Computed values

SrIn$_4$AgPd$_2$ (Immm); HISS; calculated band-gap energy 0.00 eV
Ge$_4$AsP$_3$ (I4mm); DFT (LDA); calculated band-gap energy 0.00 eV
LiSnP (P6$_3$mc); revTPSS; calculated band-gap energy 0.00 eV
ZnBiAsSe (R3m), on the lattice of ZnInAsSe; DFT-HSE06; calculated band-gap energy 0.40 eV